Calculated properties

## VIrO4 (space group Cmmm)
DFT (r2SCAN) results
volume per atom: 10.2 Å^3/atom

## thortveitite-type In2Si2O7, -2.4% uniaxial strain along [010]
evGW0@r2SCAN results
calculated minimum vertical band gap: 5.758 eV